r2SCAN + Landauer transport run on titanium at the (21-31) twin interface in hexagonal close-packed ruthenium, substitutional (Ru replaced), solute loading 3.21 atoms per nm² (remark: this method missed its lab check on pure metals' clean boundaries; may not be converged) finished: increase in resistance-area product over the clean boundary = 0.109 fΩ m², specific resistance = 0.877 fΩ m², mean electron reflectance = 57.0 %, Landauer conductance per unit area = 0.6508 ×10¹⁵ S/m²
PBEsol + Landauer transport run on ruthenium impurity at the Σ5 (210)[001] symmetric tilt boundary in fcc copper, substitutional (Cu replaced), solute loading 3.5 atoms per nm² (remark: the same calculation in r2SCAN missed its lab check on pure metals' clean boundaries; what a magnetic solute adds depends strongly on the functional; the functionals differ on the solute's moment; may not be converged; its magnetic state is unsure) finished: increase in resistance-area product over the clean boundary = 0.397 fΩ m², specific resistance = 0.536 fΩ m², mean electron reflectance = 38.3 %, Landauer conductance per unit area = 0.7151 ×10¹⁵ S/m²
ωB97M-V//ωB97X-D3(BJ) run on CO⁺ + MnH + 2e⁻ fragmentation channel of gas-phase MnH(CO) under electron impact (remark: not checked against measurements; unsure, as CCSD(T) disagrees; a ground state's spin is unsure) finished: E_th (thermochemical, 0 K) = 14.92 eV
LAK on r2SCAN geometries run on amorphous InGaZnO4, In atom (bonded to 5 O; 3.49 Å from the defect) at an O vacancy holding two H (charge +2; as one H on metal and a hydroxyl; the missing O was bonded to 3 In; nearest metals In at 2.0 Å, In at 2.1 Å, In at 2.3 Å, Zn at 3.1 Å and In at 3.2 Å) (remark: such values missed their lab check, which had only other elements; a learned potential made the glass) finished: quadrupole coupling constant C_Q of ¹¹⁵In = -252 MHz
HSE06+rVV10 on r2SCAN+rVV10 geometries run on one Ti atom on a freestanding ML h-BN membrane with a single B-site vacancy (V_B) (remark: the same calculation in r2SCAN+rVV10 missed its lab check) finished: −ΔE_ads at the most stable site, relative to the free atom = 11.55 eV, energy at the top of the pass-through barrier, relative to the atom far from the sheet = -10.28 eV, energy change from an adatom on the pristine sheet to the most stable site = -10.85 eV, saddle-point energy for permeation through the sheet, relative to an adatom on the pristine sheet = -9.58 eV
PBE0-D3(BJ)//ωB97X-D3(BJ) run on gas-phase ion-pair formation e⁻ + InMeF(dmp) → InF(dmp)⁺ + CH3⁻ + e⁻, dmp: 3-dimethylaminopropyl (remark: not checked against measurements) finished: E_th (thermochemical, 0 K) = 8.68 eV
ωB97M-V//ωB97X-D3(BJ) run on gas-phase ion-pair formation e⁻ + AlCl2(NMe2) → AlCl(NMe2)⁺ + Cl⁻ + e⁻ (remark: not checked against measurements) finished: E_th (thermochemical, 0 K) = 8.60 eV
LDA run on wurtzite AlN with Sc on 8.33% of the cation sites, (0001) film at +1% biaxial strain, one quasi-random Al44Sc4N48 cell, uniform polarization reversal through the layered hexagonal structure finished: spontaneous polarization P_s (half the switched charge along c) = 124.6 μC/cm2
PBEsol run on W solute at the coincidence interface between Ru(0001) and Ti(0001), 1 solute per 1.01 nm², 16:13 surface unit cell match, twist angle 13.9°, Ti strain 2.2% and 2.2% (remark: the same calculation in r2SCAN missed its lab check; an idealized interface, with no sites tried inside the Ti; the conductor would break within itself first) finished: Rice-Wang change in work of separation per solute atom, solute on the Ti fracture surface (negative if embrittling) = 2.75 eV
r2SCAN run on wurtzite GaN with Gd on 8.33% of the cation sites, (0001) film at +3% biaxial strain, one quasi-random Ga44Gd4N48 cell, uniform polarization reversal through the layered hexagonal structure (remark: not checked against measurements) finished: energy barrier to polarisation reversal, ΔE_b = 383.8 meV per formula unit, E_reversed − E_initial (dopants fixed in place) = 0.6 meV per formula unit
scalar-relativistic r2SCAN run on isolated neutral Ca–Ir diatomic system, Ir → Ca (at rest), vs. E_lab, classical scattering on the repulsive part of V(r), lowest state found (remark: not checked against measurements) finished: S_n at 580 eV = 676 eV Å², S_n at 1739 eV = 1320 eV Å², S_n at 5796 eV = 2480 eV Å², S_n at 17388 eV = 3930 eV Å²
transition-state theory on rev-vdW-DF2//r2SCAN+rVV10 run on clean Mo(110) surface, MoCl5 adsorbed on a full inhibitor layer of 1-hexyne (bound by BuCCH → C6H9* + ½ H2; 5.9 per nm²), in-plane cell area 1.54 nm², pressure of the gas 10 Pa (remark: not checked against measurements; the adsorbed precursor is ionized, so this holds only at about one per cell; with estimated vibrations) finished: log10(equilibrium coverage) of the molecularly adsorbed species at 400 °C, as a fraction of sites and with reactions neglected = -7.0
PBEsol run on wurtzite GaN with Li on 4.17% of the cation sites and Hf on 8.33% of the cation sites, stress-free, one quasi-random Ga42Hf4Li2N48 cell (remark: not checked against measurements) finished: ε_11^S (static, ⊥ c) = 10.57, static dielectric constant along c at fixed strain = 12.09
PBEsol on HSE06 geometries run on β-Si3N4, vacancy-titanium pair (Vac_N–Ti_Si), charge -2, spin 1/2, on the N site with 3 Si at a mean 1.74 Å, about Cs symmetry, nucleus: Ti with 3 N at 2.00 to 2.02 Å, part of the defect and with the most spin finished: Voronoi spin population of the atom = 0.724 electrons
HSE06-D3(BJ)//r2SCAN+rVV10 with a ωB97M-V cluster correction run on Si(111) with a full layer of H, one on each top Si atom, etch step H(g) → H (on the site's own Si), with the surface's Si-Si (the named bond) parted, which frees SiH2(OH)2 (the first reaction of H• near the Si-Si back bond of (*Si)SiH(OH)2), 1.15 nm² surface cell (remark: not checked against measurements; its electronic state is in doubt) finished: reaction energy from the separated reactants to the product = -1.27 eV
r2SCAN+rVV10 run on organosilicate glass (SiCOH) with CH2 as a quarter of its bridges (modelled as Si32C16O48H32), reaction Si-C + HF → Si-F + H-C of one molecule with one Si-C bond, at one 1.86 Å bond picked as typical, with the attacked Si bonded to 2 O and 2 C, and the leaving C to 2 H and 2 Si at angles of 107°, 110° and 115° to the bond, in the product (remark: the glass is a bond-switching model) finished: attacked-Si Bader charge = 3.17 e, Bader charge q(C) of the leaving atom = -0.68 e, net Bader charge on the reacting molecule's F = -0.86 e, q_Bader(transferred H) = 0.02 e
r2SCAN+rVV10 run on initially bare Ge(100), with buckled dimers (p(2×2)), after adsorbing 6.3 Br per nm², 1.28 nm² cell finished: back-bond scission count per cell = 0.0
r2SCAN+rVV10 run on substrate-free HfO2 film with a thickness of 6 cation layers, cut parallel to the (001) plane of the polar Pca21 crystal, polar c axis, 2 O replaced by NH per 26 Å² cell on each surface, faces labeled by the as-cut polarization (remark: not checked against measurements; the film left that phase as it relaxed, and what it became depends on the search) finished: ⟨M–O⟩ bond length of 3-coordinated O at the positive polar (P⁺) termination = 2.05 angstrom, average Bader charge on O atoms bonded to 3 cations at the positively polarized surface = -1.28 e
PBEsol + Boltzmann transport with a constant mean free path run on YPt2Si2 in #139, structure optimized with r2SCAN (remark: the same calculation in r2SCAN missed its lab check) finished: ordinary low-field Hall coefficient R_H for B ∥ a at 295 K (negative for electrons) = 1.54 ×10⁻¹⁰ m³/C, low-field ordinary Hall coeff. (295 K, B ∥ c, n-type negative) = 0.047 ×10⁻¹⁰ m³/C, directionally averaged low-field Hall coefficient R_0 at T = 295 K = 1.04 ×10⁻¹⁰ m³/C
harmonic transition-state theory on rev-vdW-DF2 run on reaction Ti(CH3C(CH3)O)* → Ti* + CH3C(CH3)O* on Al-terminated γ-TiAl(110) (remark: this method missed its lab check on barriers) finished: log10 of the forward rate constant in s⁻¹ at 200 °C = -4.7, log10 of the forward rate constant in s⁻¹ at 300 °C = -1.6, log10 of the forward rate constant in s⁻¹ at 400 °C = 0.6, log10 of the reverse rate coefficient in s⁻¹ per surface site at 300 °C, for unit coverages of the reacting species = 4.8
r2SCAN-D4/SMD//B3LYP-D4 with no outer waters run on aqueous conversion of [Co(NO3)(H2O)5]²⁺ (octahedral, singlet, ligand bound by 1 O) to [Co(NO3)(H2O)5]²⁺ (pentagonal bipyramidal, quintet, ligand bound by 2 O), ligand, in any protonation state: nitrate (remark: not checked against measurements) finished: ΔG° at 25 °C = 30.3 kJ mol⁻¹
r2SCAN+rVV10 run on clean Cu2O(111) slab, reaction Cu(OCH3)* + H* (on O) → Cu vacancy holding 1 H + Cu(OCH3)(g) at a top Cu atom (originally bonded to 1 O), 1.24 nm² surface cell (remark: not checked against measurements; its electronic state is in doubt) finished: energy to desorb the etch product = 3.69 eV
HSE06 run on O vacancy near the interface of SiO2 on Si0.75Ge0.25(001) strained to Si, 0.9 Å into the Si0.75Ge0.25 from interface 1, total charge 0, reaction: Si-Si + H2O → Si-OH + H-Si (remark: one path at one site in one model; not checked against measurements) finished: ΔE_IS vs. neutral site + H2O(g) = -0.01 eV, transition-state energy relative to the isolated neutral site and gas-phase H2O = 0.95 eV, FS energy referenced to the separated reactants, neutral site and gas-phase H2O = -0.64 eV
HSE06 run on wurtzite CdS, arsenic replacing sulfur, chemical potentials referenced to the elemental phases (remark: not checked against measurements) finished: formation energy (E_F = E_g/2) = 2.59 eV, favored charge state for the Fermi level at the gap center = -1 e, formation energy in the +3 charge state with the Fermi level at the valence band maximum = 1.19 eV, formation energy in the +1 charge state with the Fermi level at the valence band maximum = 2.15 eV, formation energy in the 0 charge state with the Fermi level at the valence band maximum = 2.70 eV, formation energy in the -1 charge state with the Fermi level at the valence band maximum = 3.71 eV